{"compound": "B2 PdCu", "space_group": "Pm-3m", "system": "+1.2% biaxial strain in the (001) plane", "method": "DFT (PBE)", "ρλ figure of merit for c-axis transport [10⁻¹⁶ Ω m²]": 10.07, "strain energy [meV per atom]": 1.027, "average in-plane stress (tensile positive) [GPa]": 1.000}